fluorinated monoclinic ZrO2(001), with 7.5 bridging F per nm², surface Zr atom (bonded to 4 O and 2 F; 1.1 Å below the surface's top heavy atom; one of 4 alike) by HSE06 ΔSCF on r²SCAN+rVV10 geometries (remark: its lab check passed, but had no case like this; its calibration, in a metal, may not carry over; less sure for a transition metal in a compound) -> core-level Zr 3d5/2 binding energy (from the vacuum level, calibrated to one measured line) 188.02 eV